Relaxed structures from a DFT study of the ligand transfer F* + Al(CH3)3 → CH3* + AlF(CH3)2, which hands CH3 to a top Hf atom (originally bonded to 6 F; already with 1 CH3 in place of as many F) on HfF4(100)

They can include metastable forms and reference structures, such as a clean host or a free molecule. Learned potentials proposed many of the starting structures, and made any amorphous part.

A slab (CF127H3Hf32), relaxed in r2SCAN+rVV10 with the first 54 atoms held:
163
Lattice="12.5099 0 0 -3.1301 12.1119 0 0 0 30" pbc="T T F"
F 6.862 3.337 6
F -0.847 4.198 6.009
F -0.958 9.393 6
F 3.844 10.254 6.009
F 12.185 1.041 6.611
F 3.534 3.062 6.595
F 4.365 7.097 6.611
F 8.224 9.118 6.595
F 9.27 5.714 6.898
F 1.45 11.769 6.898
F 7.005 0.626 7.086
F -0.815 6.682 7.086
F 9.272 3.13 7.294
F 1.452 9.186 7.294
Hf 7.364 2.529 7.61
Hf 10.753 4.718 7.566
Hf -0.456 8.585 7.61
Hf 2.933 10.774 7.566
F 1.586 2.205 8.095
F 6.276 8.261 8.095
F 4.196 5.037 8.199
F 8.885 11.093 8.199
F 5.468 2.561 8.308
F 10.158 8.617 8.308
F 11.482 2.902 8.389
F 3.661 8.958 8.389
Hf -0.117 1.059 8.47
Hf 3.429 3.119 8.461
Hf 4.573 7.115 8.47
Hf 8.118 9.175 8.461
F 7.421 4.031 8.985
F -0.319 5.206 9.028
F -0.399 10.087 8.985
F 4.371 11.262 9.028
F 1.973 4.347 9.243
F 6.662 10.404 9.243
F 10.512 0.708 9.254
F 3.602 1.217 9.28
F 8.157 1.512 9.276
F 6.129 6.044 9.302
F 2.691 6.764 9.254
F 8.292 7.274 9.28
F 0.337 7.568 9.277
F -1.691 12.1 9.302
F 9.638 5.04 9.384
F 1.818 11.096 9.384
F 0.243 1.979 10.409
F 4.248 3.604 10.396
Hf 7.881 5.522 10.368
Hf 1.084 5.927 10.354
F 4.932 8.034 10.409
F 8.938 9.661 10.396
Hf 0.06 11.578 10.368
Hf 5.774 11.983 10.354
F 7.155 0.321 11.41
F 8.664 3.904 11.449
F 6.286 4.599 11.41
F 2.777 5.397 11.416
F -0.666 6.36 11.405
F -1.533 10.656 11.41
F 7.468 11.456 11.414
F 4.668 0.392 11.498
F 2.29 0.925 11.52
F 9.432 1.507 11.527
F 0.611 4.202 11.454
F 9.348 6.447 11.506
F 6.977 6.978 11.521
F 1.622 7.566 11.521
F 0.843 9.977 11.476
F 5.298 10.261 11.456
F 0.005 0.389 12.34
Hf 0.915 2.273 12.334
Hf 4.385 4.427 12.313
F 4.687 6.448 12.342
Hf 5.604 8.326 12.335
Hf 9.076 10.484 12.308
F 2.785 3.083 12.373
F 7.471 9.14 12.366
F 5.17 2.569 12.741
F 11.426 2.568 12.716
F 3.604 8.634 12.712
F 9.859 8.631 12.723
Hf 5.961 0.708 13.11
F 7.553 2.07 13.139
Hf 9.432 2.874 13.124
F 10.351 4.754 13.054
Hf 10.653 6.772 13.108
F -0.266 8.125 13.071
Hf 1.611 8.923 13.136
F 2.507 10.812 13.09
F 0.896 3.62 13.936
F 5.696 4.765 13.912
F -0.217 5.787 13.94
F 5.592 9.654 13.945
F -2.114 10.818 13.918
F 4.498 11.822 13.897
F 3.99 0.514 13.962
F 9.75 0.99 14.034
F 1.591 1.226 14.038
F 8.101 4.231 13.96
F 3.174 4.918 13.975
F 8.736 6.601 14.01
F 1.911 7.046 14.035
F 6.292 7.264 14.034
F 7.871 10.969 13.972
F 0.267 10.214 14.056
F 10.166 3.222 15.046
F -1.716 7.535 15.026
F 6.054 1.358 15.051
Hf 1.426 5.269 15.079
Hf 7.161 5.682 15.084
F 2.384 9.259 15.056
Hf 6.118 11.325 15.066
Hf -0.669 11.75 15.087
F 8.303 0.771 16.131
F 2.322 3.688 16.064
F 6.792 3.83 16.083
F 7.022 9.748 16.056
F -0.173 4.428 16.16
F 8.877 5.206 16.222
F 5.459 5.895 16.217
F 0.491 6.825 16.165
F -1.079 10.007 16.219
F 4.517 10.484 16.159
F 1.098 11.299 16.193
F -2.451 12.075 16.153
F 2.813 1.178 16.411
F 2.774 6.095 16.444
F 7.513 7.249 16.392
F 10.571 0.03 16.459
Hf 6.881 1.999 16.978
Hf 10.455 4.119 16.986
Hf -0.942 8.077 16.968
Hf 2.632 10.19 16.982
F 11.509 2.288 17.128
F 4.872 2.434 17.056
F 9.561 8.499 17.066
F 3.653 8.352 17.19
F 0.966 8.969 17.235
F 8.809 2.881 17.277
F 10.865 6.139 17.319
F 6.207 0.073 17.385
Hf 12.016 0.461 17.827
Hf 2.926 2.691 17.875
Hf 4.18 6.528 17.853
Hf 7.61 8.746 17.866
F 4.064 4.515 18.132
F 8.786 10.578 18.147
F 5.938 7.372 18.326
F 1.262 1.276 18.352
F 6.288 9.947 18.544
F 1.577 3.86 18.557
F 6.836 2.25 18.834
F -0.954 8.231 18.836
F 10.571 4.052 18.852
F 2.672 10.105 18.856
F 11.117 0.753 19.443
F 3.652 1.94 19.436
F 8.332 7.989 19.427
H 2.213 6.366 19.741
C 3.243 6.747 19.783
H 3.198 7.798 20.091
H 3.744 6.185 20.579

A slab (AlC4F127H12Hf32), relaxed in r2SCAN+rVV10 with the first 54 atoms held:
176
Lattice="12.5099 0 0 -3.1301 12.1119 0 0 0 30" pbc="T T F"
F 6.862 3.337 6
F -0.847 4.198 6.009
F -0.958 9.393 6
F 3.844 10.254 6.009
F 12.185 1.041 6.611
F 3.534 3.062 6.595
F 4.365 7.097 6.611
F 8.224 9.118 6.595
F 9.27 5.714 6.898
F 1.45 11.769 6.898
F 7.005 0.626 7.086
F -0.815 6.682 7.086
F 9.272 3.13 7.294
F 1.452 9.186 7.294
Hf 7.364 2.529 7.61
Hf 10.753 4.718 7.566
Hf -0.456 8.585 7.61
Hf 2.933 10.774 7.566
F 1.586 2.205 8.095
F 6.276 8.261 8.095
F 4.196 5.037 8.199
F 8.885 11.093 8.199
F 5.468 2.561 8.308
F 10.158 8.617 8.308
F 11.482 2.902 8.389
F 3.661 8.958 8.389
Hf -0.117 1.059 8.47
Hf 3.429 3.119 8.461
Hf 4.573 7.115 8.47
Hf 8.118 9.175 8.461
F 7.421 4.031 8.985
F -0.319 5.206 9.028
F -0.399 10.087 8.985
F 4.371 11.262 9.028
F 1.973 4.347 9.243
F 6.662 10.404 9.243
F 10.512 0.708 9.254
F 3.602 1.217 9.28
F 8.157 1.512 9.276
F 6.129 6.044 9.302
F 2.691 6.764 9.254
F 8.292 7.274 9.28
F 0.337 7.568 9.277
F -1.691 12.1 9.302
F 9.638 5.04 9.384
F 1.818 11.096 9.384
F 0.243 1.979 10.409
F 4.248 3.604 10.396
Hf 7.881 5.522 10.368
Hf 1.084 5.927 10.354
F 4.932 8.034 10.409
F 8.938 9.661 10.396
Hf 0.06 11.578 10.368
Hf 5.774 11.983 10.354
F 7.16 0.321 11.418
F 8.669 3.902 11.447
F 0.612 4.2 11.446
F 6.291 4.6 11.411
F 2.78 5.4 11.411
F -0.664 6.355 11.414
F -1.539 10.654 11.409
F 7.465 11.457 11.422
F 4.667 0.403 11.491
F 2.287 0.918 11.521
F 9.431 1.51 11.522
F 9.349 6.436 11.519
F 6.979 6.983 11.517
F 1.626 7.567 11.518
F 0.833 9.975 11.47
F 5.299 10.261 11.46
F 0.002 0.387 12.35
Hf 0.917 2.273 12.336
Hf 4.386 4.429 12.31
F 4.692 6.45 12.342
Hf 5.605 8.324 12.335
Hf 9.077 10.482 12.309
F 2.789 3.078 12.361
F 7.47 9.144 12.37
F 5.173 2.572 12.739
F 11.423 2.563 12.715
F 3.609 8.634 12.713
F 9.855 8.626 12.73
Hf 5.949 0.711 13.111
Hf 9.43 2.877 13.117
F 10.362 4.75 13.067
Hf 10.66 6.77 13.12
F -0.268 8.127 13.063
Hf 1.612 8.923 13.128
F 2.5 10.813 13.056
F 7.557 2.06 13.151
F 0.897 3.63 13.916
F 5.693 4.769 13.915
F -2.115 10.809 13.917
F 4.469 11.81 13.92
F 3.99 0.5 13.961
F 9.749 0.967 14.012
F 1.606 1.223 14.033
F 8.099 4.237 13.951
F 3.174 4.912 13.957
F -0.215 5.806 13.972
F 8.756 6.602 14.031
F 1.91 7.056 14.042
F 6.307 7.268 14.034
F 5.594 9.659 13.954
F 7.872 10.953 13.995
F 0.261 10.204 14.059
F 10.151 3.19 15.043
F -1.696 7.556 15.049
F 2.39 9.293 15.03
F 6.041 1.369 15.05
Hf 1.454 5.263 15.092
Hf 7.159 5.682 15.094
Hf 6.105 11.34 15.05
Hf -0.671 11.737 15.09
F 2.302 3.634 16.031
F 8.303 0.794 16.108
F 6.795 3.826 16.086
F -0.172 4.412 16.135
F 7.021 9.717 16.061
F -2.468 12.097 16.113
F 8.888 5.183 16.223
F 5.479 5.906 16.238
F 0.541 6.811 16.215
F -1.115 9.989 16.233
F 4.563 10.474 16.207
F 1.095 11.282 16.193
F 2.817 1.15 16.419
F 2.858 6.024 16.393
F 7.559 7.229 16.4
F 7.414 12.083 16.494
Hf 6.87 2 16.984
Hf 10.471 4.096 16.971
Hf -0.908 8.055 16.98
Hf 2.644 10.167 16.976
F 11.52 2.251 17.086
F 4.867 2.429 17.073
F 3.519 8.299 17.112
F 9.573 8.41 17.171
F 8.814 2.876 17.299
F 10.888 6.113 17.315
F 0.942 8.998 17.252
F 6.219 0.069 17.37
Hf 12.03 0.447 17.822
Hf 7.63 8.829 17.794
Hf 2.887 2.677 17.866
Hf 4.187 6.523 17.926
F 5.765 7.908 17.976
F 3.919 4.492 18.102
F 8.962 10.551 18.076
F 1.284 1.189 18.374
F 1.445 3.759 18.5
F 6.621 10.139 18.742
F 6.83 2.272 18.841
F 10.661 3.997 18.829
H 6.28 5.757 18.784
F -0.935 8.18 18.857
F 2.727 10.106 18.852
H 1.681 6.921 19.003
F 8.094 7.637 19.337
F 11.136 0.69 19.448
F 3.625 1.998 19.46
C 2.678 6.86 19.456
C 5.816 5.901 19.765
H 5.222 6.804 19.941
H 2.826 7.809 19.985
H 5.361 4.999 20.16
H 2.636 6.06 20.2
H 8.748 4.363 20.469
Al 7.454 6.576 20.816
H 9.831 5.626 21.03
C 8.817 5.229 21.13
H 6.325 8.754 21.607
C 6.957 7.986 22.066
H 8.732 4.848 22.153
H 7.83 8.502 22.476
H 6.4 7.595 22.923

A slab (C2F126H6Hf32), relaxed in r2SCAN+rVV10 with the first 54 atoms held:
166
Lattice="12.5099 0 0 -3.1301 12.1119 0 0 0 30" pbc="T T F"
F 6.862 3.337 6
F -0.847 4.198 6.009
F -0.958 9.393 6
F 3.844 10.254 6.009
F 12.185 1.041 6.611
F 3.534 3.062 6.595
F 4.365 7.097 6.611
F 8.224 9.118 6.595
F 9.27 5.714 6.898
F 1.45 11.769 6.898
F 7.005 0.626 7.086
F -0.815 6.682 7.086
F 9.272 3.13 7.294
F 1.452 9.186 7.294
Hf 7.364 2.529 7.61
Hf 10.753 4.718 7.566
Hf -0.456 8.585 7.61
Hf 2.933 10.774 7.566
F 1.586 2.205 8.095
F 6.276 8.261 8.095
F 4.196 5.037 8.199
F 8.885 11.093 8.199
F 5.468 2.561 8.308
F 10.158 8.617 8.308
F 11.482 2.902 8.389
F 3.661 8.958 8.389
Hf -0.117 1.059 8.47
Hf 3.429 3.119 8.461
Hf 4.573 7.115 8.47
Hf 8.118 9.175 8.461
F 7.421 4.031 8.985
F -0.319 5.206 9.028
F -0.399 10.087 8.985
F 4.371 11.262 9.028
F 1.973 4.347 9.243
F 6.662 10.404 9.243
F 10.512 0.708 9.254
F 3.602 1.217 9.28
F 8.157 1.512 9.276
F 6.129 6.044 9.302
F 2.691 6.764 9.254
F 8.292 7.274 9.28
F 0.337 7.568 9.277
F -1.691 12.1 9.302
F 9.638 5.04 9.384
F 1.818 11.096 9.384
F 0.243 1.979 10.409
F 4.248 3.604 10.396
Hf 7.881 5.522 10.368
Hf 1.084 5.927 10.354
F 4.932 8.034 10.409
F 8.938 9.661 10.396
Hf 0.06 11.578 10.368
Hf 5.774 11.983 10.354
F 7.16 0.311 11.424
F 6.281 4.601 11.402
F 2.765 5.396 11.439
F -0.657 6.365 11.42
F 0.851 9.959 11.44
F 5.305 10.263 11.448
F -1.528 10.657 11.425
F 7.477 11.46 11.403
F 4.667 0.386 11.501
F 2.288 0.922 11.524
F 9.433 1.508 11.529
F 8.662 3.907 11.451
F 0.602 4.198 11.459
F 9.35 6.446 11.512
F 6.975 6.981 11.512
F 1.628 7.567 11.503
F 0.01 0.392 12.349
Hf 0.911 2.277 12.34
Hf 4.385 4.427 12.318
Hf 5.608 8.324 12.329
Hf 9.075 10.484 12.305
F 2.779 3.08 12.358
F 4.68 6.447 12.352
F 7.478 9.141 12.365
F 5.163 2.566 12.724
F 11.424 2.563 12.745
F 3.607 8.631 12.696
F 9.877 8.637 12.732
Hf 5.961 0.715 13.113
F 7.545 2.077 13.117
Hf 9.418 2.886 13.128
F 10.355 4.751 13.055
Hf 10.648 6.767 13.126
F -0.249 8.103 13.108
Hf 1.618 8.913 13.105
F 2.515 10.809 13.07
F 5.705 4.759 13.892
F 5.572 9.687 13.913
F 0.234 10.258 13.921
F 7.853 10.991 13.944
F 4.031 0.532 13.975
F 9.719 0.994 14.037
F 1.626 1.216 14.044
F 0.91 3.613 13.961
F 8.093 4.235 13.978
F 3.185 4.823 14.038
F -0.221 5.781 13.972
F 8.736 6.603 14.014
F 1.938 6.995 14.001
F 6.312 7.294 14.011
F -2.158 10.832 13.953
F 4.449 11.848 13.972
F 2.31 9.227 15.016
Hf -0.633 11.713 15.044
F 6.06 1.473 15.056
F 10.131 3.23 15.058
Hf 1.44 5.282 15.103
Hf 7.126 5.712 15.112
F -1.72 7.511 15.05
Hf 6.118 11.315 15.06
F 7.051 9.728 15.979
F 6.784 3.858 16.114
F 5.382 5.987 16.1
F -1.087 9.967 16.147
F 1.097 11.2 16.119
F 0.826 0.036 16.242
F 8.366 0.776 16.178
F 2.093 3.595 16.238
F -0.216 4.457 16.176
F 8.868 5.225 16.23
F 0.521 6.841 16.191
F 4.55 10.467 16.17
F 2.999 1.137 16.388
F 2.827 5.953 16.45
F 7.511 7.241 16.422
F 7.51 12.102 16.419
Hf 6.934 1.994 16.963
Hf 10.426 4.148 16.979
Hf -0.953 8.079 16.988
Hf 2.655 10.112 16.98
F 11.393 2.275 17.074
F 3.557 8.311 17.115
F 9.543 8.491 17.082
F 6.159 0.086 17.237
F 4.899 2.618 17.151
F 8.781 2.915 17.337
F 0.927 8.987 17.296
F 10.861 6.152 17.354
Hf 12.025 0.494 17.79
Hf 3.021 2.587 17.808
Hf 7.588 8.84 17.848
Hf 4.253 6.433 18
F 5.777 7.867 18.117
F 8.988 10.641 18.111
F 1.168 1.701 18.217
F 3.252 4.466 18.41
H 6.836 5.308 18.439
F 6.532 10.324 18.467
F 6.838 2.046 18.833
F 10.662 4.039 18.84
F -0.996 8.248 18.855
F 2.703 10.199 18.851
C 5.888 5.309 18.993
H 5.685 4.279 19.297
F 3.521 1.756 19.415
F 8.21 8.056 19.441
F 11.345 0.798 19.504
H 2.026 7.126 19.524
C 3.102 7.058 19.737
H 6.106 5.862 19.917
H 3.401 8.045 20.104
H 3.22 6.345 20.562

A slab (AlC4F127H12Hf32), relaxed in r2SCAN+rVV10 with the first 54 atoms held:
176
Lattice="12.5099 0 0 -3.1301 12.1119 0 0 0 30" pbc="T T F"
F 6.862 3.337 6
F -0.847 4.198 6.009
F -0.958 9.393 6
F 3.844 10.254 6.009
F 12.185 1.041 6.611
F 3.534 3.062 6.595
F 4.365 7.097 6.611
F 8.224 9.118 6.595
F 9.27 5.714 6.898
F 1.45 11.769 6.898
F 7.005 0.626 7.086
F -0.815 6.682 7.086
F 9.272 3.13 7.294
F 1.452 9.186 7.294
Hf 7.364 2.529 7.61
Hf 10.753 4.718 7.566
Hf -0.456 8.585 7.61
Hf 2.933 10.774 7.566
F 1.586 2.205 8.095
F 6.276 8.261 8.095
F 4.196 5.037 8.199
F 8.885 11.093 8.199
F 5.468 2.561 8.308
F 10.158 8.617 8.308
F 11.482 2.902 8.389
F 3.661 8.958 8.389
Hf -0.117 1.059 8.47
Hf 3.429 3.119 8.461
Hf 4.573 7.115 8.47
Hf 8.118 9.175 8.461
F 7.421 4.031 8.985
F -0.319 5.206 9.028
F -0.399 10.087 8.985
F 4.371 11.262 9.028
F 1.973 4.347 9.243
F 6.662 10.404 9.243
F 10.512 0.708 9.254
F 3.602 1.217 9.28
F 8.157 1.512 9.276
F 6.129 6.044 9.302
F 2.691 6.764 9.254
F 8.292 7.274 9.28
F 0.337 7.568 9.277
F -1.691 12.1 9.302
F 9.638 5.04 9.384
F 1.818 11.096 9.384
F 0.243 1.979 10.409
F 4.248 3.604 10.396
Hf 7.881 5.522 10.368
Hf 1.084 5.927 10.354
F 4.932 8.034 10.409
F 8.938 9.661 10.396
Hf 0.06 11.578 10.368
Hf 5.774 11.983 10.354
F 7.16 0.318 11.419
F 0.612 4.201 11.447
F 6.29 4.6 11.409
F 2.781 5.4 11.412
F -0.665 6.355 11.412
F -1.538 10.655 11.409
F 7.466 11.457 11.42
F 4.666 0.402 11.492
F 2.288 0.921 11.52
F 9.432 1.511 11.521
F 8.668 3.904 11.451
F 9.349 6.437 11.518
F 6.979 6.983 11.517
F 1.624 7.566 11.52
F 0.833 9.974 11.469
F 5.299 10.261 11.458
F 0.003 0.387 12.349
Hf 0.917 2.273 12.336
Hf 4.387 4.429 12.31
F 4.692 6.45 12.345
Hf 5.605 8.325 12.334
Hf 9.076 10.482 12.31
F 2.789 3.081 12.364
F 7.47 9.143 12.369
F 5.172 2.572 12.737
F 11.424 2.564 12.716
F 3.607 8.634 12.709
F 9.855 8.626 12.73
Hf 5.949 0.712 13.111
F 7.557 2.06 13.143
Hf 9.43 2.875 13.118
F 10.359 4.75 13.07
Hf 10.66 6.769 13.119
F -0.268 8.126 13.066
Hf 1.612 8.923 13.128
F 2.5 10.813 13.056
F 0.899 3.63 13.919
F 5.7 4.767 13.911
F 5.588 9.663 13.948
F -2.116 10.809 13.918
F 4.462 11.813 13.93
F 3.994 0.501 13.967
F 9.743 0.967 14.013
F 1.607 1.222 14.032
F 8.099 4.228 13.962
F 3.178 4.915 13.962
F -0.211 5.803 13.965
F 8.751 6.602 14.027
F 1.912 7.057 14.045
F 6.31 7.273 14.033
F 7.869 10.958 13.989
F 0.262 10.205 14.057
F 6.042 1.388 15.048
F 10.156 3.187 15.043
F -1.7 7.546 15.048
F 2.392 9.292 15.031
Hf 1.453 5.264 15.093
Hf 7.161 5.684 15.092
Hf 6.104 11.338 15.054
Hf -0.672 11.736 15.091
F 2.306 3.639 16.033
F 7.028 9.703 16.037
F 8.303 0.79 16.113
F 6.786 3.846 16.106
F -0.174 4.413 16.136
F -2.467 12.096 16.117
F 8.895 5.188 16.216
F 5.462 5.926 16.208
F 0.532 6.809 16.211
F -1.115 9.987 16.229
F 4.565 10.468 16.209
F 1.09 11.276 16.196
F 2.817 1.152 16.419
F 2.844 6.035 16.413
F 7.545 7.22 16.421
F 7.42 12.075 16.489
Hf 6.868 2.002 16.983
Hf 10.469 4.096 16.971
Hf -0.915 8.054 16.98
Hf 2.644 10.163 16.977
F 11.518 2.249 17.088
F 4.864 2.434 17.081
F 3.533 8.298 17.121
F 9.564 8.418 17.15
F 8.807 2.879 17.289
F 10.886 6.113 17.325
F 0.943 8.987 17.25
F 6.214 0.067 17.358
Hf 12.026 0.445 17.827
Hf 7.624 8.839 17.79
Hf 2.879 2.674 17.87
Hf 4.205 6.515 17.916
F 5.771 7.891 18.033
F 3.894 4.495 18.108
F 8.964 10.55 18.093
F 1.285 1.177 18.377
F 1.425 3.746 18.493
H 6.366 5.72 18.641
F 6.588 10.185 18.66
F 6.831 2.252 18.842
F 10.638 3.991 18.83
F -0.95 8.191 18.855
F 2.714 10.107 18.852
H 1.791 7.038 19.116
F 11.129 0.705 19.447
F 8.117 7.706 19.357
F 3.62 2.004 19.466
C 2.798 6.895 19.531
C 5.974 5.735 19.665
H 5.219 6.497 19.91
H 5.638 4.747 19.968
H 3.026 7.821 20.073
H 2.726 6.083 20.26
H 8.927 4.402 20.755
Al 7.486 6.555 20.781
H 9.949 5.824 20.851
C 8.998 5.401 21.19
H 6.079 8.591 21.509
C 6.761 7.891 22.005
H 9.087 5.27 22.273
H 7.539 8.494 22.482
H 6.191 7.429 22.817

A slab (AlC4F127H12Hf32), relaxed in r2SCAN+rVV10 with the first 54 atoms held:
176
Lattice="12.5099 0 0 -3.1301 12.1119 0 0 0 30" pbc="T T F"
F 6.862 3.337 6
F -0.847 4.198 6.009
F -0.958 9.393 6
F 3.844 10.254 6.009
F 12.185 1.041 6.611
F 3.534 3.062 6.595
F 4.365 7.097 6.611
F 8.224 9.118 6.595
F 9.27 5.714 6.898
F 1.45 11.769 6.898
F 7.005 0.626 7.086
F -0.815 6.682 7.086
F 9.272 3.13 7.294
F 1.452 9.186 7.294
Hf 7.364 2.529 7.61
Hf 10.753 4.718 7.566
Hf -0.456 8.585 7.61
Hf 2.933 10.774 7.566
F 1.586 2.205 8.095
F 6.276 8.261 8.095
F 4.196 5.037 8.199
F 8.885 11.093 8.199
F 5.468 2.561 8.308
F 10.158 8.617 8.308
F 11.482 2.902 8.389
F 3.661 8.958 8.389
Hf -0.117 1.059 8.47
Hf 3.429 3.119 8.461
Hf 4.573 7.115 8.47
Hf 8.118 9.175 8.461
F 7.421 4.031 8.985
F -0.319 5.206 9.028
F -0.399 10.087 8.985
F 4.371 11.262 9.028
F 1.973 4.347 9.243
F 6.662 10.404 9.243
F 10.512 0.708 9.254
F 3.602 1.217 9.28
F 8.157 1.512 9.276
F 6.129 6.044 9.302
F 2.691 6.764 9.254
F 8.292 7.274 9.28
F 0.337 7.568 9.277
F -1.691 12.1 9.302
F 9.638 5.04 9.384
F 1.818 11.096 9.384
F 0.243 1.979 10.409
F 4.248 3.604 10.396
Hf 7.881 5.522 10.368
Hf 1.084 5.927 10.354
F 4.932 8.034 10.409
F 8.938 9.661 10.396
Hf 0.06 11.578 10.368
Hf 5.774 11.983 10.354
F 7.157 0.331 11.412
F 8.671 3.895 11.434
F 6.289 4.598 11.413
F 2.776 5.395 11.413
F -0.668 6.36 11.4
F -1.533 10.656 11.409
F 7.466 11.455 11.418
F 4.668 0.394 11.496
F 2.289 0.924 11.52
F 9.43 1.506 11.526
F 0.611 4.201 11.453
F 9.345 6.441 11.512
F 6.976 6.978 11.521
F 1.625 7.564 11.525
F 0.844 9.98 11.477
F 5.295 10.263 11.458
F 0.005 0.388 12.341
Hf 0.916 2.273 12.336
Hf 4.383 4.428 12.311
F 4.685 6.448 12.335
Hf 5.603 8.326 12.334
Hf 9.078 10.483 12.309
F 2.788 3.081 12.375
F 7.471 9.14 12.365
F 5.173 2.57 12.744
F 11.427 2.566 12.719
F 3.605 8.635 12.715
F 9.859 8.63 12.721
Hf 5.956 0.708 13.112
Hf 9.432 2.877 13.116
F 10.364 4.752 13.051
Hf 10.659 6.773 13.106
F -0.266 8.13 13.057
Hf 1.612 8.925 13.138
F 2.506 10.814 13.088
F 7.555 2.072 13.166
F 0.898 3.623 13.935
F 8.098 4.267 13.901
F 5.681 4.767 13.915
F -0.207 5.794 13.938
F -2.11 10.817 13.917
F 4.504 11.818 13.884
F 3.98 0.51 13.956
F 9.761 0.984 14.021
F 1.588 1.227 14.04
F 3.167 4.924 13.97
F 8.752 6.614 14.023
F 1.908 7.057 14.049
F 6.286 7.255 14.033
F 5.596 9.652 13.95
F 7.874 10.958 13.98
F 0.27 10.208 14.069
F 10.125 3.221 15.046
F -1.689 7.544 15.02
F 6.042 1.317 15.059
Hf 1.429 5.268 15.086
Hf 7.165 5.671 15.071
F 2.395 9.269 15.056
Hf 6.116 11.337 15.053
Hf -0.671 11.752 15.094
F 6.823 3.78 16.01
F 8.308 0.784 16.117
F 2.318 3.687 16.064
F -0.188 4.424 16.146
F 7.012 9.733 16.058
F -2.455 12.08 16.149
F 8.861 5.2 16.23
F 0.502 6.81 16.191
F -1.076 10.01 16.228
F 4.528 10.495 16.166
F 1.101 11.302 16.199
F 5.504 5.842 16.261
F 2.808 1.177 16.423
F 2.799 6.093 16.439
F 7.514 7.264 16.353
F 10.571 0.013 16.45
Hf 6.877 1.995 16.981
F 4.872 2.449 17.039
Hf 10.45 4.112 16.992
Hf -0.936 8.076 16.966
F 9.558 8.502 17.022
Hf 2.637 10.19 16.984
F 11.508 2.278 17.103
F 3.663 8.351 17.182
F 0.968 8.966 17.236
F 8.807 2.879 17.301
F 10.855 6.141 17.313
F 6.215 0.071 17.399
Hf 12.008 0.458 17.836
Hf 7.616 8.757 17.806
Hf 2.926 2.695 17.881
Hf 4.195 6.532 17.859
F 4.056 4.517 18.143
F 8.789 10.561 18.104
F 5.96 7.405 18.291
F 1.244 1.275 18.368
F 1.568 3.857 18.552
F 6.337 9.933 18.577
F 6.813 2.276 18.831
F -0.994 8.259 18.83
F 10.599 4.046 18.852
F 2.683 10.093 18.855
F 8.427 7.823 19.311
F 10.997 0.76 19.377
F 3.66 1.928 19.428
H 2.237 6.379 19.75
C 3.271 6.752 19.786
H 3.241 7.802 20.099
H 3.777 6.187 20.577
H -2.545 10.109 20.702
H 8.255 10.581 20.812
H 6.414 6.587 21.217
H 5.967 8.297 21.156
H -1.606 6.995 21.286
Al 8.546 8.038 21.317
C 9.032 9.951 21.258
H 9.688 5.72 21.355
C 6.652 7.579 21.62
C 9.938 6.722 21.72
H 9.203 10.356 22.26
H 6.386 7.546 22.681
H 10.097 6.622 22.799
